Calculated properties

At the rev-vdW-DF2 level, Ge in place of one Ti atom 0.6 Å below the Si/Ti-terminated C54-TiSi2(131) surface (axes a < b < c, Ge relaxes off the site) (remark: this method missed its lab check on pure metals) shows a substitution energy of Ge for Ti relative to bulk Ge and bulk Ti of 2.57 eV and an E_segr from a like site at 4.6 Å depth to this site (negative if exothermic) of -1.36 eV.
According to r2SCAN+rVV10, the band of the antisymmetric Si-N stretch of NH bonded to two Si (one mode per cell) at the reacting site after the step N-H* + SiMe3(NMe2) → N-SiMe3* + HNMe2 on β-Si3N4(10-10) with 4.5 NH2 and 4.5 NH per nm² (1.3 nm² cell) (remark: not checked against measurements; the product may have lower forms) has an integrated IR absorption intensity per cell, polarised along the surface normal of 150 km/mol.